Simulation summary

Within r2SCAN, Sr3Zn2Ga2 (C2/m) is found to have an energy of formation of -0.35 eV per atom.
Cu1 Ni1 Sc1 Y1 (F$\bar{4}$3m, cubic) was studied in r2SCAN, where its electrons per atom (filled shells, Y 4d) equals 2.5, its band centre from the Fermi level (filled shells, Y 4d) equals -2.18 eV, its electrons per atom (filled shells, Sc 3d) equals 1.8, its band centre from the Fermi level (filled shells, Sc 3d) equals -1.87 eV, its electrons per atom (filled shells, Ni 3d) equals 8.9 and its band centre from the Fermi level (filled shells, Ni 3d) equals -1.86 eV.
Within r2SCAN+rVV10, Bi1 Co1 La3 (I4/mcm, tetragonal) is found to have a field gradient Vzz (Co) of -9.87 ×10²¹ V/m², a field gradient's asymmetry (Co) of 0.80, a quadrupole coupling size (Co) of 100 MHz, a highest NQR line (Co) of 20.0 MHz, a field gradient Vzz (Bi) of -2.51 ×10²¹ V/m² and a field gradient's asymmetry (Bi) of 0.00.
Nd6 O12 W1 (R$\bar{3}$, rhombohedral) was studied in r2SCAN, where its energy of formation equals -3.44 eV per atom. In experiments on Nd6 O12 W1 (phase not stated), the formation enthalpy is -6466 kJ/mol, or -3.5271 eV/atom.
Cu3 Se2 Tl1 (C2/m, monoclinic) was studied in r2SCAN, where its distance to the next valence band equals 0.01 eV.
Bi1 Pm1 Rb2 S4 (P2/m, monoclinic) was studied in r2SCAN+rVV10, where its electrons per atom (filled shells, S 3p) equals 4.9 and its band centre from the valence band top (filled shells, S 3p) equals -1.57 eV.
Within r2SCAN+rVV10, Bi1 Sb1 Sr2 Zn1 (Cmc2$_{1}$, orthorhombic) is found to have an electrons per atom (filled shells, Sb 5s) of 1.8, a band centre from the valence band top (filled shells, Sb 5s) of -8.99 eV, an electrons per atom (filled shells, Sb 5p) of 4.8 and a band centre from the valence band top (filled shells, Sb 5p) of -1.89 eV.
Bi1 O4 Pa1 (I4$_{1}$/amd, tetragonal) was studied in HSE06, where its computed least direct gap equals 3.70 eV, its computed band gap with spin-orbit coupling equals 3.32 eV and its computed least direct gap with spin-orbit coupling equals 3.46 eV.
triiron aluminide (Fe$_{3}$Al) (I4/mmm, tetragonal) was studied in r2SCAN, where its states at the Fermi level per eV per atom of its element (Fe 3d) equals 0.53 and its states at the Fermi level per eV per atom of its element (Al 3p) equals 0.25.
Within GW (G₀W₀@HSE06), titanium disulfide (TiS$_{2}$) (P6$_{3}$/mmc, hexagonal) is found to have a computed least direct gap of 1.33 eV, a quasiparticle weight at valence top of 0.75 and a quasiparticle weight at conduction bottom of 0.72.
KMnGa$_{2}$(PO$_{4}$)$_{3}$·2H$_{2}$O (C2/c, monoclinic) was studied in r2SCAN+U, where its net moment equals 0.20 μB per atom.
Within r2SCAN, Ca2 In12 Pd7 (P$\bar{6}$, hexagonal) is found to have a plasma frequency of 3.89 eV, a rms Fermi velocity of 5.79 ×10⁵ m/s, a resistivity times mean free path of 21.2 ×10⁻¹⁶ Ω m², a lowest plasma frequency of 2.69 eV, a highest plasma frequency of 5.56 eV and a resistivity times mean free path along best axis of 11.3 ×10⁻¹⁶ Ω m².